DFT results

Calculations on Ti_Si–V_Si defect complex in titanium monosilicide (TiSi) in #62 with DFT (r2SCAN) (remark: this method missed its lab check on diffusion in compounds; uses lower magnetic states in which it wasn't relaxed) yield a migration barrier along b of 1.56 eV and a b-axis diffusion activation energy, E_f + Em, stoichiometric crystal at 300 °C of 6.38 eV.
With transition-state theory on rev-vdW-DF2//r2SCAN+rVV10, we obtain for the reaction Ru(EtCp)2 → C14H17Ru* + H* (by C-H scission; Ru(EtCp)2 = bis(ethylcyclopentadienyl)ruthenium) at a full inhibitor layer of 3-hexyne (bound by hexyne → C6H9* + ½ H2; 2.7 per nm²), less one molecule per cell, on clean Cu(111) surface (1.48 nm² surface unit cell, gas-phase pressure of 10 Pa) (remark: not checked against measurements; the inhibitors move aside, over an unknown barrier; with estimated vibrations) a kB T² d ln k/dT for the reaction from the adsorbed state at 250 °C of 1.58 eV, a log10[k(250 °C)/s⁻¹] for the adsorbed precursor state reacting of -1.3, a log kb (base 10, backward reaction, s⁻¹) at 250 °C of 5.0 and a log10 of the reactive sticking probability at 250 °C of -12.1.
With DFT-PBEsol, we obtain for amorphous-phase W80P20 (liquid-quenched) (remark: a learned potential made the glass) a mass density ρ of 16.8 g/cm3.
Calculations on adsorbed B2H6 on TMS-capped α-cristobalite SiO2(101), 2.4 O-TMS/nm² and 2.4 OH/nm² (0.61 intact molecules per nm²) with r2SCAN+rVV10 (remark: not checked against measurements; one of several forms of this termination) yield a binding energy to the surface (negative if bound) of -0.32 eV.
Calculations on CH3CCHCCH3 on the mixed cobalt/silicon-terminated CoSi (100) surface with r2SCAN+rVV10//rev-vdW-DF2 (remark: the same calculation in rev-vdW-DF2 missed its lab check; the slab's lower magnetic state isn't used) yield a formation energy (reference species: CH4(g), H2(g)) of 4.86 eV.
Calculations on SiBrI3 adsorbed on Si-terminated tetragonal WSi2(112) with detailed balance with unit sticking on r2SCAN+rVV10//rev-vdW-DF2 (remark: the same calculation in rev-vdW-DF2 missed its lab check on binding energies; an adsorbate has partly split; some starts fell apart, so it may be short-lived) yield a base-10 logarithm of the desorption rate constant in s⁻¹ at 200 °C of -5.1, a base-10 logarithm of the desorption rate constant in s⁻¹ at 300 °C of -1.4 and a base-10 logarithm of the desorption rate constant in s⁻¹ at 400 °C of 1.2.
With RPBE//rev-vdW-DF2, we obtain for the elementary step Ir(cyclo[CH2CHCHCHCHCH])(ads) → Ir(ads) + cyclo[CH2CHCHCHCHCH](ads) on the Ir(111) surface a barrier height from the adsorbed reactant to the transition state of 1.55 eV.
With PBEsol ΔSCF on r2SCAN+rVV10 geometries, we obtain for a C atom (bonded to 3 H and N; one of 2 alike) of intact adsorbed SiMe3(NMe2) on F/a-Al2O3 at 7.2 F atoms nm⁻² (adsorbed at an areal density of 0.90/nm²) (remark: not checked against measurements; one small patch, and a learned potential made the glass; the surface is metastable, as it has a lower form; a bond of the surface opens) a ΔBE(C 1s) vs. C bonded to 3 H and 1 N in Me3SiNMe2(g) of 0.86 eV.
With scalar-relativistic r2SCAN, we obtain for the Co + La system (two neutral atoms in free space) (best candidate found for the electronic ground state) an E_HOMO at R = 0.3 Å of -2.09 eV, an E_HOMO at R = 0.35 Å of -6.37 eV, an E_HOMO at R = 0.4 Å of -2.63 eV, an E_HOMO at R = 0.45 Å of -3.00 eV, an E_HOMO at R = 0.5 Å of -3.15 eV and an E_HOMO at R = 0.6 Å of -3.25 eV.
With r2SCAN+rVV10, we obtain for a C atom (bonded to H and 2 C; one of 2 alike) of gaseous bis(acetylacetonato)zinc (Zn(acac)2) (isolated-molecule calculation) a carbon–hydrogen bond length of 1.08 Å and a length of the C–C bond of 1.40 Å.
With r2SCAN+rVV10, we obtain for the reaction Si-H + H2O → Si-OH + H2 of one molecule with one Si-H bond in hydrogenated amorphous silicon carbide (a-SiC:H, 42 at.% H, Si40C44H60 cell) (one 1.49 Å bond selected for low TS energy, d(Si–H) = 1.49 Å and d(Si–C) = 1.85, 1.93, 1.97 Å at the attacked Si, leaving H bonded to 1 Si) (remark: not checked against measurements; the glass is a bond-switching model) an energy of the pre-reaction complex relative to the gas-phase molecule and the bare glass of -0.29 eV.
Calculations on interstitial Cr in BN in F-43m with r2SCAN with HSE06 band edges (remark: a lower state may be missing; such peaks were too low in GaN) yield a luminescence band maximum for radiative capture of a hole by the defect with charge 0 of 2.43 eV.
With ωB97X-D3(BJ), we obtain for HfF4 + SiH3 → HfF3 + SiH3F (abstraction, gas phase) a partial atomic charge (Hirshfeld) on Hf in product 1 of 0.85 e, a length of the new silicon–fluorine bond in the second reaction product of 1.61 Å, a Mayer bond order between the newly bonded Si and F atoms in the second product of 1.06 and a Hirshfeld charge on Si in the second product of 0.43 e.
Calculations on a free-standing (111) slab of polar orthorhombic (Pca21) ZrO2 with 5 cation layers (polar axis ∥ c, 1×2 cell (92 Å²), OH⁻ adsorption on the (+) face and H⁺ adsorption on the (−) face, 3 each per cell) with r2SCAN+rVV10 (remark: not checked against measurements) yield an average cation Bader charge in cation layer 1 (counted from the positive polar surface) of 2.65 e, an average cation Bader charge in cation layer 2 (counted from the positive polar surface) of 2.68 e, an average cation Bader charge in cation layer 3 (counted from the positive polar surface) of 2.68 e, an average cation Bader charge in cation layer 4 (counted from the positive polar surface) of 2.68 e and an average cation Bader charge in cation layer 5 (counted from the positive polar surface) of 2.65 e.
With rev-vdW-DF2, we obtain for cyclo[CH2CH2CH2CHCH] adsorbed on Si-terminated C54-TiSi2(111) a change in zero-point vibrational energy (ZPVE) upon adsorption of 0.03 eV, a net adsorbate charge (Bader partitioning of the electron density) of -1.13 e, an adsorption-induced work function change at a coverage of one adsorbate per 1.36 nm² of -0.50 eV and a highest harmonic wavenumber of the adsorbate of 3000 1/cm.
Calculations on cleavage through a sheet of Nb on Al sites in the (111) plane of Al in Fm-3m (3.63 Nb per nm² or 1 per 4 primitive cells of the plane, neutral cell, cut between atomic planes 2.30 Å apart) with PBEsol on rescaled r2SCAN geometries (remark: not checked against measurements) yield a change in the work of rigid separation from the pure host value, per niobium atom of 0.68 eV, a rigid-block cohesive strength estimated at the separation of maximum traction in r2SCAN of 14.9 GPa and an estimated change in peak cohesive stress (σ_max − σ_max,pure)/σ_max,pure at the r2SCAN peak-traction opening of 22.9 %.